TaRh<sub>2</sub>Zn (I4/mmm, tetragonal) was studied in WC, where its E<sub>f</sub> equals -0.60 eV per atom.
Within PET-OMat-S (machine-learned potential), Co<sub>2</sub>VSi<sub>2</sub> (I4/mmm, tetragonal) is found to have an E<sub>f</sub> of -0.35 eV per atom.
Within r2SCAN+SOC, Y<sub>2</sub>ZnGa (Amm2, orthorhombic) is found to have an E<sub>f</sub> of -0.56 eV per atom.
Hg3STeSe (Cc) was studied in PET-MAD-S 1.6 (machine-learned potential), where its E<sub>f</sub> equals -0.22 eV per atom.
Within TM, CuAg2Sn (I4/mmm) is found to have an E<sub>f</sub> of 0.00 eV per atom.
Within HSE06, Ti<sub>3</sub>Mo<sub>4</sub> (R-3m, rhombohedral) (remark: doubtful: it includes the strain energy of another functional's geometry) is found to have an E<sub>f</sub> of -0.07 eV per atom.
Within RPA@r2SCAN, Li3TaO4 (C2/m) is found to have an E<sub>f</sub> of -2.64 eV per atom.
Within r²SCAN, Pb2H2O2ClBr (P3m1) is found to have an E<sub>f</sub> of -1.22 eV per atom.
Within r²SCAN, Ba<sub>2</sub>Sc<sub>2</sub>O<sub>5</sub> (P4/mmm, tetragonal) is found to have an E<sub>f</sub> of -3.40 eV per atom.
NbVCl<sub>6</sub> (I4/mmm, tetragonal) was studied in r²SCAN (remark: not the ground state), where its E<sub>f</sub> equals -1.43 eV per atom.
Within r²SCAN, Pb<sub>3</sub>Ge<sub>2</sub>HgTe<sub>6</sub> (C2/m, monoclinic) is found to have an E<sub>f</sub> of -0.23 eV per atom.
Within GGA-PBEsol, SrCO<sub>3</sub> (R3m, rhombohedral) is found to have an E<sub>f</sub> of -2.35 eV per atom. Experiment gives SrCO3 (Pnma) a formation enthalpy of -1220.1 kJ/mol (298 K).
TiTaWPt (P4mm) was studied in r²SCAN, where its E<sub>f</sub> equals -0.47 eV per atom.
CdZn<sub>4</sub>O<sub>2</sub>Te<sub>3</sub> (R3m, rhombohedral) was studied in r²SCAN, where its E<sub>f</sub> equals -0.65 eV per atom.
Cs<sub>2</sub>Ag<sub>2</sub>ThS<sub>4</sub> (C2/m, monoclinic) was studied in r²SCAN, where its E<sub>f</sub> equals -1.41 eV per atom.
Within r²SCAN, Pt2PdSi (Fmmm) is found to have an E<sub>f</sub> of -0.53 eV per atom.